{"compound": "otherwise adsorbate-free GaP(110)", "system": "reaction CH3* → CH2* + H* (decomposition of an adsorbed fragment; the group's H moves to a surface P atom that is three or more bonds from its site, and its C atom bonds to a surface Ga atom that is two bonds from its site) at two bonded surface atoms (Ga-CH3 and P-H), computational cell spanning 1.25 nm^2", "method": "r2SCAN+rVV10", "H-P distance at the transition state (a bond that the reaction forms) [Å]": 1.55, "C-Ga distance at the transition state (a bond that the reaction forms) [Å]": 2.80, "C-H distance at the transition state (a bond that the reaction breaks) [Å]": 1.80, "lower bound on the transition state's imaginary frequency [cm-1]": 665}